Calculated properties

- anatase-type SnO2: r2SCAN meta-GGA gap slope with pressure 55.3 meV/GPa, calculated gap slope with log volume -9.10 eV, calculated least direct gap slope with log volume -11.2 eV, hydrostatic bulk modulus 165 GPa; vs experimental value: SnO2 (P42/mnm): bulk modulus = 205 GPa
- LiBa3TaO6 (space group R-3c): r2SCAN meta-GGA gap slope with pressure 13.3 meV/GPa, calculated gap slope with log volume -1.23 eV, calculated least direct gap slope with log volume -1.36 eV, hydrostatic bulk modulus 92.1 GPa
- MgAl2Se4 (space group R-3m): r2SCAN+rVV10 gap slope with pressure 77.7 meV/GPa, calculated gap slope with log volume -2.61 eV, calculated least direct gap slope with log volume -2.61 eV, hydrostatic bulk modulus 33.6 GPa
- perovskite CaHfS3: r2SCAN meta-GGA gap slope with pressure -12.0 meV/GPa, calculated gap slope with log volume 0.93 eV, calculated least direct gap slope with log volume 0.93 eV, hydrostatic bulk modulus 77.0 GPa
- Ba2LaFeO5 (space group P21/c, #14): r2SCAN+U gap slope with pressure -12.5 meV/GPa, calculated gap slope with log volume 0.86 eV, calculated least direct gap slope with log volume 0.70 eV, log moment slope with log volume 0.02, hydrostatic bulk modulus 69.1 GPa
- LaNbO3(TeO3) (space group P-1, #2): r2SCAN meta-GGA gap slope with pressure -36.9 meV/GPa, calculated gap slope with log volume 3.20 eV, calculated least direct gap slope with log volume 3.37 eV, hydrostatic bulk modulus 86.6 GPa
- Ca2(SO4)(OH)2 (space group C2/c, #15): r2SCAN meta-GGA gap slope with pressure 63.7 meV/GPa, calculated gap slope with log volume -3.80 eV, calculated least direct gap slope with log volume -3.21 eV, hydrostatic bulk modulus 59.6 GPa
- Zr4O5N2 (space group P1, #1): r2SCAN meta-GGA gap slope with pressure -2.6 meV/GPa, calculated gap slope with log volume 0.58 eV, calculated least direct gap slope with log volume -0.02 eV, hydrostatic bulk modulus 224 GPa